Simulation summary

When Na$_{2}$O$_{4}$PRb (Pna2$_{1}$, No. 33) is calculated with DFT-r2SCAN, the hydrostatic piezoelectric coefficient is 0.9 pC/N, the least principal strain coefficient in a field along the polar axis is -3.9 pC/N, the largest piezoelectric shear coefficient is 25.0 pC/N and the largest coupling of a shear thickness vibration is 11.6 %.
We ran DFT-r2SCAN on AlCa$_{2}$NaSe$_{4}$ (Pmn2$_{1}$, No. 31) and found that its hydrostatic piezoelectric coefficient is 3.8 pC/N, its least principal strain coefficient in a field along the polar axis is -0.9 pC/N, its largest piezoelectric shear coefficient is 4.0 pC/N and its largest coupling of a shear thickness vibration is 0.4 %.
When CsF$_{2}$NbO$_{2}$ (Amm2, No. 38) is calculated with DFT-r2SCAN, the hydrostatic piezoelectric coefficient is 13.7 pC/N, the least principal strain coefficient in a field along the polar axis is -5.5 pC/N, the largest piezoelectric shear coefficient is 209.1 pC/N and the largest coupling of a shear thickness vibration is 81.1 %.
We ran DFT-r2SCAN on Be$_{3}$GeMgN$_{4}$ (P3m1, No. 156) and found that its hydrostatic piezoelectric coefficient is 1.9 pC/N, its least principal strain coefficient in a field along the polar axis is -0.6 pC/N, its largest piezoelectric shear coefficient is 4.2 pC/N and its largest coupling of a shear thickness vibration is 2.1 %.